Simulation summary

tetragonal SrTiO3 (I4/mcm, tetragonal) was studied in DFT-PBEsol, where its heat of formation equals -3.28 eV/atom. In experiments on SrTiO3 (perovskite, Pm-3m), the formation enthalpy is -397 kcal/mol (298 K).